Simulation summary

Q: What does DFT-HSE06 give for Ga on Si's site next to Ga on Si's site in 4H-SiC (space group P63mc) (4H polytype, charge -1, spin 1/2, on the hexagonal site of Si and the hexagonal site of Si, about Cs symmetry, nucleus: C with 4 Si at 1.87 to 1.89 Å, 2.99 Å from the atom with the most spin, mean of 2 alike)?
A: The ¹³C Fermi contact term a is 2.82 MHz, the ¹³C anisotropic hyperfine parameter b (A∥ = a + 2b) is 3.11 MHz, the Voronoi spin population of the atom is 0.026 electrons, the integrated s spin density inside the atomic PAW sphere is 0.001 electrons and the integrated p spin density inside the atomic PAW sphere is 0.017 electrons.

Task: estimate the DFT-HSE06 result for Be at a substitutional site in diamond (C) (charge -1, spin 1/2, about C3v symmetry, nucleus: C with 3 C at 1.50 Å and 1 Be at 1.79 Å, with the most spin).
Answer: ¹³C Fermi contact term a 116 MHz, ¹³C anisotropic hyperfine parameter b (A∥ = a + 2b) 51.9 MHz, Voronoi spin population of the atom 0.430 electrons, integrated s spin density inside the atomic PAW sphere 0.025 electrons and integrated p spin density inside the atomic PAW sphere 0.282 electrons